Calculated properties

Calculations on InBi2O4F (C2/m, #12) with PBEsol yield a static dielectric constant κ of 36.7.

With r2SCAN, we obtain for Zn4MgSeTe4 (R3m, #160) (at 1 GPa) a static dielectric constant κ of 9.7.

Calculations on KNa3SiCN4 (Cm) with r2SCAN yield a static dielectric constant κ of 13.6.

Calculations on BaWSe4 (I41/amd) (+2% biaxial strain in the (001) plane, other dimensions held) with PBEsol (remark: doubtful) yield a static dielectric constant κ of 11.3.

With PBEsol, we obtain for PbCO2Cl (C2/m, #12) (-2% biaxial strain parallel to (010)) a static dielectric constant κ of 26.9.

Calculations on MgLiTeI (P3m1, #156) with PBEsol yield a static dielectric constant κ of 11.1.

Calculations on CuCsSe (Cmcm, #63) with r²SCAN+D4 yield a static dielectric constant κ of 6.8.

With r2SCAN, we obtain for Cd2GeSe4 (I-42m, #121) a static dielectric constant κ of 9.6.

With PBEsol, we obtain for AgAlO2 (Pna21) (+4.5% uniaxial strain along [001]) (remark: doubtful) a static dielectric constant κ of 10.5.

Calculations on ZrBa2Li2S5 (C2/m, #12) with PBEsol (remark: doubtful) yield a static dielectric constant κ of 33.6.

With PBEsol, we obtain for PbPdF6 (R-3, #148) (+2% biaxial strain parallel to (0001)) a static dielectric constant κ of 9.5.

With PBEsol, we obtain for Li2SiTe3 (Cc, #9) a static dielectric constant κ of 9.5.

Calculations on Bi2In2S5O (P1) with r2SCAN yield a static dielectric constant κ of 39.7.

Calculations on GaAl3P2As2 (Amm2, #38) with PBEsol yield a static dielectric constant κ of 11.7.

With r2SCAN, we obtain for K4H3F (I4/mmm) (at 3 GPa) a static dielectric constant κ of 5.5.

With PBEsol, we obtain for Hg2LiBSe4 (I-4, #82) (+3% biaxial strain parallel to (001)) (remark: doubtful) a static dielectric constant κ of 19.4.